Calculated properties

PtSnTiHfSe8 (space group P2/m)
functional: HSE06+D3(BJ)
remark: doubtful: the cell and its end members may not have kept one structure
energy relative to the composition-weighted average of Hf2SnPtSe8 and Ti2SnPtSe8 in their P2/m forms: 1.186 meV atom⁻¹